Calculated properties

With MACE-MPA-0+D3(BJ) (machine-learned potential), we obtain for S1 Sb2 Se1 Te1 in #160 (biaxially strained by +1.5% in the (0001) plane, cell otherwise fixed) (remark: without LO-TO splitting) a highest zone-center phonon frequency of 226 cm-1.